Simulation summary

We ran HSE on the oxygen–gallium complex (O<sub>i</sub>–Ga<sub>Si</sub>) in 4H-silicon carbide (in its lowest form at each charge) (remark: not checked against measurements) and found that its lowest principal elastic dipole moment at charge 0 (positive sign: defect expands the lattice) is 14.0 eV, its intermediate eigenvalue of the elastic dipole tensor in charge state 0 (positive for lattice expansion) is 15.9 eV and its elastic dipole tensor, max. principal value (q = 0, > 0 for expansion) is 32.8 eV.